Computed values

| formula | symmetry | case | method | average distance from Li to its 8 nearest neighbors [Å] |
|---|---|---|---|---|
| LiMgYAg | Pmm2 | 2 + 2 superlattice | r2SCAN meta-GGA | 3.030 |